First-principles data

With DFT (r2SCAN), we obtain for Sn$_{7}$Tl$_{5}$LiCs$_{6}$ in P1, #1 a ΔH$_{f}$ of -0.3 eV atom⁻¹.

Calculations on Cu$_{5}$TeS$_{4}$ in I$\bar{4}$m2, #119 with r²SCAN+rVV10 yield a ΔH$_{f}$ of -0.2 eV atom⁻¹.

With DFT (r2SCAN), we obtain for RhGeAs in Pmn2$_{1}$, #31 (spin polarisation off) a ΔH$_{f}$ of -0.4 eV atom⁻¹.

Calculations on Be5C2H2 in P63mc with DFT (r2SCAN) yield a ΔH$_{f}$ of 0.1 eV atom⁻¹.

Calculations on Co$_{2}$YLuC$_{2}$ in Pmmm, #47 with DFT (r2SCAN) yield a ΔH$_{f}$ of -0.4 eV atom⁻¹.

With r²SCAN+rVV10, we obtain for CaBiPO$_{4}$Cl$_{2}$ in P2$_{1}$, #4 a ΔH$_{f}$ of -2.4 eV atom⁻¹.

Calculations on Mn2CoGa in Imm2 with DFT (r2SCAN) yield a ΔH$_{f}$ of -0.2 eV atom⁻¹.

Calculations on BaAu2NbS4 in P1 with DFT (r2SCAN) yield a ΔH$_{f}$ of -1.1 eV atom⁻¹.

With LAK, we obtain for Al$_{3}$Rb$_{2}$CsSi$_{14}$ in R$\bar{3}$, #148 a ΔH$_{f}$ of 0.0 eV atom⁻¹.

Calculations on monoclinic copper metaborate in C2/c with r²SCAN+U yield a ΔH$_{f}$ of -2.1 eV atom⁻¹.

With DFT (r2SCAN), we obtain for ZnCu$_{2}$O$_{4}$ in I4$_{1}$/a, #88 a ΔH$_{f}$ of -0.9 eV atom⁻¹.

Calculations on CuFeO2 in R-3 with hybrid DFT (HSE06) yield a ΔH$_{f}$ of -1.2 eV atom⁻¹. As measured, CuFeO2 (R-3m) has a formation enthalpy of -127.3 kcal/mol (single crystal, 298 K).

Calculations on MoCaO$_{3}$ in P$\bar{1}$, #2 with r²SCAN+rVV10 yield a ΔH$_{f}$ of -2.6 eV atom⁻¹. In experiments on MoCaO3 (Pnma), the formation enthalpy is -296 kcal/mol (298 K).

Calculations on InC$_{2}$ in P$\bar{3}$, #147 with r²SCAN+rVV10 yield a ΔH$_{f}$ of 0.0 eV atom⁻¹.

Calculations on WIrAg$_{2}$O$_{6}$ in Cmcm, #63 with DFT (r2SCAN) yield a ΔH$_{f}$ of -1.1 eV atom⁻¹.

With DFT (r2SCAN), we obtain for AlOsFe$_{2}$ in Pmmm, #47 a ΔH$_{f}$ of -0.2 eV atom⁻¹.

With DFT (r2SCAN), we obtain for hexagonal Pd$_{2}$Si a ΔH$_{f}$ of -0.7 eV atom⁻¹. In experiments on it, the formation enthalpy is -240 kJ/mol (298 K).

Calculations on BeV$_{6}$Nb$_{2}$B$_{4}$ in I4/mcm, #140 with DFT (r2SCAN) yield a ΔH$_{f}$ of -0.6 eV atom⁻¹.

Calculations on MnW$_{3}$Si$_{8}$ in P4/mmm, #123 with DFT (r2SCAN) yield a ΔH$_{f}$ of -0.2 eV atom⁻¹.

With DFT (r2SCAN), we obtain for RbBeSb in P4/nmm a ΔH$_{f}$ of -0.2 eV atom⁻¹.

Calculations on TaZn$_{2}$Y$_{2}$N$_{5}$ in Cm, #8 with DFT (r2SCAN) yield a ΔH$_{f}$ of -1.2 eV atom⁻¹.

With r²SCAN+rVV10, we obtain for Pr$_{2}$PdGeRu$_{2}$O$_{12}$ in P312, #149 a ΔH$_{f}$ of -1.9 eV atom⁻¹.

With DFT (r2SCAN), we obtain for WSc$_{2}$N$_{4}$ in Cm, #8 a ΔH$_{f}$ of -1.3 eV atom⁻¹.

Calculations on LaHfFe2 in P2/m with DFT (r2SCAN) yield a ΔH$_{f}$ of 0.0 eV atom⁻¹.

With DFT (r2SCAN), we obtain for Ga$_{2}$ZnSiO$_{6}$ in Aem2, #39 a ΔH$_{f}$ of -2.3 eV atom⁻¹.

With DFT (r2SCAN), we obtain for Sn$_{2}$MgY$_{3}$ in Pmn2$_{1}$, #31 a ΔH$_{f}$ of -0.7 eV atom⁻¹.

Calculations on Ge$_{2}$Se$_{5}$ in C222$_{1}$, #20 with r²SCAN+rVV10 yield a ΔH$_{f}$ of -0.2 eV atom⁻¹.

With r²SCAN+rVV10, we obtain for MoAgCsS$_{4}$ in P2, #3 a ΔH$_{f}$ of -0.7 eV atom⁻¹.

With r²SCAN+rVV10, we obtain for RhAuGe$_{2}$S$_{6}$ in Pc, #7 a ΔH$_{f}$ of -0.4 eV atom⁻¹.

With DFT (r2SCAN), we obtain for GaAgSiO$_{5}$ in P4/nmm, #129 a ΔH$_{f}$ of -1.5 eV atom⁻¹.

Calculations on Sn$_{3}$Co$_{2}$Fe in Cmmm, #65 with DFT (r2SCAN) yield a ΔH$_{f}$ of 0.1 eV atom⁻¹.

With DFT (r2SCAN), we obtain for Ag$_{2}$NiZr in Pmmm, #47 a ΔH$_{f}$ of -0.2 eV atom⁻¹.